DFT results

crystal, space group, system, functional, remark, result
rhombohedral MoV₂TiO₆, "R3, #146", -, r²SCAN, -, Neel temperature 568 K; mean field temperature 1290 K; Curie Weiss temperature -1010 K; magnon bandwidth 298 meV
(NH4)2SrFe(CN)6, P21/c, 57Fe Mössbauer spectrum, r²SCAN+rVV10, -, isomer shift against α-iron (Fe) -0.22 mm/s; quadrupole splitting (Fe) 0.06 mm/s; field gradient Vzz (Fe) 0.32 ×10²¹ V/m²; field gradient's asymmetry (Fe) 0.95
orthorhombic Zn₅Zr, "Cmmm, #65", -, r²SCAN, -, interband ε2 (3 eV) 16; interband ε2 (5 eV) 9.2
cubic Ir₂Eu, "Fd3̄m, #227", -, r²SCAN, -, unscreened plasma energy of free electrons 3.66 eV; lowest plasmon 12.87 eV; plasmonic quality −ε1/ε2 at 633 nm 0.30; sunlight absorbed by an opaque piece 33 %; daylight through a 10 nm film 14 %; mean interband ε2 from 800 to 2500 nm 52
triclinic C₁₅H₁₅NO₆S, "P1̄, #2", -, r²SCAN with spin–orbit coupling, -, valence spin splitting 0.00 meV; valence spin splitting coefficient α 0.00 eV Å; conduction spin splitting 0.00 meV; conduction spin splitting coefficient α 0.00 eV Å
tetragonal Ga₂AgCa₆, "P4₂/mnm, #136", -, r²SCAN, -, nearest neighbours (Ca–Ag) 3.04 Å; nearest neighbours (Ca–Ga) 3.22 Å
monoclinic La₆Sb₃AsP₂, "C2/m, #12", -, r²SCAN+rVV10, "metallic, and in good metals electrons carry most of the heat", bulk over shear modulus 1.69; longitudinal sound speed 4.46 km/s; transverse sound speed 2.57 km/s; mean sound speed 2.85 km/s; Debye temperature 269 K; minimum lattice thermal conductivity 0.54 W/(m K)
cubic ZrPbF₆, "Fm3̄m, #225", -, r²SCAN, -, r2SCAN gap without the coupling 5.97 eV
BaPb2As2, R-3m, -, r²SCAN+rVV10, -, "electrons per atom (filled shells, Ba 5p) 6.0; band centre from the Fermi level (filled shells, Ba 5p) -13.76 eV; electrons per atom (filled shells, Pb 6s) 1.8; band centre from the Fermi level (filled shells, Pb 6s) -8.31 eV; electrons per atom (filled shells, Pb 6p) 2.0; electrons per atom (filled shells, As 4s) 1.7"
orthorhombic ZnAu₂Ag, "Cmmm, #65", -, r²SCAN, -, unscreened plasma energy of free electrons 7.99 eV; least unscreened plasma energy over polarisations 7.51 eV; plasmonic quality −ε1/ε2 at 633 nm 2.3; sunlight absorbed by an opaque piece 19 %; daylight through a 10 nm film 42 %; width of hyperbolic range 0.00 eV
orthorhombic AuMn₂Zr₆, "Immm, #71", -, r²SCAN, -, mean Bader charge (Zr) 0.91 e; mean Bader charge (Mn) -1.59 e; mean Bader charge (Au) -2.28 e
hexagonal In₃Cu₂PdLa₃, "P6̄2m, #189", -, r²SCAN, -, field gradient Vzz (La) 6.02 ×10²¹ V/m²; field gradient's asymmetry (La) 0.20; quadrupole coupling size (La) 30.0 MHz; highest NQR line (La) 6.40 MHz; field gradient Vzz (Pd) 2.07 ×10²¹ V/m²; field gradient's asymmetry (Pd) 0.00